Computed values

Within r2SCAN meta-GGA, LaInGe (P3m1) is found to have a La 5d orbital occupancy per atom of 2.1, a centroid of the occupied La 5d PDOS (E_F = 0) of -2.48 eV, a La 4f orbital occupancy per atom of 0.2, a centroid of the occupied La 4f PDOS (E_F = 0) of -1.66 eV, an In 5s orbital occupancy per atom of 1.1 and a centroid of the occupied In 5s PDOS (E_F = 0) of -6.06 eV. Sr3CaSn12 (P4/mmm) was studied in r2SCAN meta-GGA, where its Sn 5s orbital occupancy per atom equals 1.7, its centroid of the occupied Sn 5s PDOS (E_F = 0) equals -6.86 eV, its Sn 5p orbital occupancy per atom equals 2.7 and its centroid of the occupied Sn 5p PDOS (E_F = 0) equals -2.60 eV.